Within r2SCAN meta-GGA, trigonal ordered Cs0.5Li0.5ReO4 (P-3m1) is found to have an average Bader volume of Cs of 34.7 Å^3, an average Bader volume of Li of 3.1 Å^3, an average Bader volume of Re of 12.4 Å^3 and an average Bader volume of O of 18.8 Å^3.

Within r2SCAN meta-GGA, tetragonal Sc4AgGa3 (P4/mmm) is found to have a N(E_F) of 0.58 per eV per atom.